Simulation summary

C on Si's site with added H near the interface of nitrided SiO2 on 4H-SiC(11-20), Δz = 0.9 Å into 4H-SiC from interface 1 by HSE (remark: one site in one model; the passivant doesn't stay bonded at the defect; not checked against measurements) -> passivation energy (negative if exothermic) relative to molecular H2, for EF at the 4H-SiC mid-gap -1.05 eV
N vacancy plus H close to the interface between Si3N4 and a polar face of GaN, amorphous Si3N4 on GaN(0001) (Ga face), interface no. 1, 1.2 Å from the interface into the Si3N4 by HSE (remark: one site in one model; the passivant doesn't stay bonded at the defect; not checked against measurements) -> defect passivation energy with a reservoir of H2 molecules and a mid-gap Fermi level in GaN (negative for an exothermic reaction) -0.59 eV
Pt on Si's site with added H near the interface of SiO2 on Si0.75Ge0.25(001) strained to Si, 3.4 Å into the Si0.75Ge0.25 from interface 1 by HISS (remark: one site in one model; not checked against measurements) -> defect passivation energy with a reservoir of H2 molecules and a mid-gap Fermi level in Si0.75Ge0.25 (negative for an exothermic reaction) -0.25 eV